- AlBC in P6̄m2, no. 187: PBE density of states within about 0.2 eV of the Fermi level 0.170 states/eV per atom, mean Fermi velocity 9.972 10⁵ m/s
- Hf₂Sr₂SiCl₅ in Immm, no. 71: vdW-DF2 (remark: doubtful) density of states within about 0.2 eV of the Fermi level 0.330 states/eV per atom
- SnInPd₃Ni₃ in Pmm2, no. 25: AM05 density of states within about 0.2 eV of the Fermi level 1.187 states/eV per atom, spin polarisation near the Fermi level -45.79 %, largest spin moment on one atom 0.696 μB
- VAlO₂Se₂ in P6̄m2, no. 187: PBE+D3(BJ) (remark: doubtful) density of states within about 0.2 eV of the Fermi level 0.501 states/eV per atom, spin polarisation near the Fermi level -32.47 %